{"compound": "Zn6AuNi5", "space_group": "#47", "system": "under uniaxial strain of -1% in the [100] direction", "method": "PET-OMat-S (machine-learned potential)", "strain energy per atom [meV per atom]": 0.235, "applied uniaxial stress (σ > 0 for tension) [GPa]": -0.578}
{"compound": "α-tungsten trioxide", "space_group": "#130", "system": "biaxially strained by +3% in the (100) plane, cell otherwise fixed", "method": "PBE", "remark": "doubtful", "hole conductivity effective mass (directional harmonic mean) [m0]": 1.663}
{"compound": "In2Sc5N7", "space_group": "#166", "method": "PET-OMat-S (machine-learned potential)", "cell volume per atom [A^3/atom]": 12.0}
{"compound": "MgZnSSe", "space_group": "Pmm2", "method": "LDA", "enthalpy of formation [eV/atom]": -1.03}